Calculated properties

* 4H-SiC [P63mc], S on C's site next to a vacancy of Si, on the hexagonal site of C and the quasi-cubic site of Si, net spin 2 μB at charge 0 and 1 μB at charge -1: r2SCAN (remark: the spin is unsure; such values missed their lab check) emission width at 0 K (electron capture at charge 0) 0.30 eV, emission width at 0 K (hole capture at charge -1) 0.35 eV
* monoclinic HfO2 [P21/c], Mg on Hf's site next to Ti on Hf's site, net spin 0 μB at charge -2 and 1 μB at charge -3: r2SCAN (remark: the pair isn't bound at some charges; the host also self-traps holes; such values missed their lab check) emission width at 0 K (hole capture at charge -3) 0.54 eV